Simulation summary

Compound; Space group; Theory; m_e* [mₑ]; experiment
Y2Si3O9; #193; HSE06 with spin-orbit coupling where it matters, over all directions; 0.58; -
SiC; Pbca; r2SCAN, without spin-orbit coupling, over all directions; 0.40; SiC (alpha, wurtzite, P63mc): electron mass 0.6 m_e (300 K)
TlSmS2; #166; r2SCAN+rVV10, without spin-orbit coupling, over all directions; 0.86; -
CaSnF6; P-31c; r²SCAN; 0.78; -